DFT results

Compound, Symmetry, Method, Result
NbLaBa2O6, #14, hybrid DFT (HSE06), computed smallest valence-to-conduction band separation at the same k-point 4.67 eV; computed band gap with SOC 4.58 eV
rubidium tetratitanate, #12, DFT (r2SCAN), computed smallest valence-to-conduction band separation at the same k-point 3.63 eV
ScRb2CsCl6, #14, hybrid DFT (HSE06), computed smallest valence-to-conduction band separation at the same k-point 5.77 eV; computed band gap with SOC 5.67 eV
NbCsBr3Cl3, #160, hybrid DFT (HSE06), computed smallest valence-to-conduction band separation at the same k-point 2.52 eV; computed band gap with SOC 2.44 eV
YLiAs2O7, #5, hybrid DFT (HSE06), computed smallest valence-to-conduction band separation at the same k-point 5.92 eV; computed band gap with SOC 5.82 eV
CsAgSnBr4, P21/m, r2SCAN+rVV10, computed smallest valence-to-conduction band separation at the same k-point 2.87 eV; computed band gap with SOC 2.73 eV
chromium selenide bromide, #59, hybrid DFT (HSE06), computed smallest valence-to-conduction band separation at the same k-point 1.07 eV
CH5FO4PSc, #19, hybrid DFT (HSE06), computed smallest valence-to-conduction band separation at the same k-point 7.02 eV; computed band gap with SOC 7.02 eV